Calculated properties

| Formula | Method | Remark | Result |
|---|---|---|---|
| gas-phase ion-pair formation e⁻ + Te(SiMe3)F → TeF⁻ + SiMe3⁺ + e⁻ | B2GP-PLYP-D3(BJ)//ωB97X-D3(BJ) | not checked against measurements | minimum energy thermochemically required for the reaction at 0 K 6.94 eV |
| AlH(CH3)2Cl* → Al(CH3)2Cl* + H* on Al/Ni-terminated NiAl(110) | harmonic transition-state theory on RPBE//rev-vdW-DF2 | the saddle is mainly another motion than the bond's breaking | lg(k_fwd/s⁻¹) at 200 °C 11.4; lg(k_fwd/s⁻¹) at 300 °C 11.6; lg(k_fwd/s⁻¹) at 400 °C 11.7; log10 of the reverse reaction rate per site in s⁻¹ at unit coverages and 300 °C 7.5 |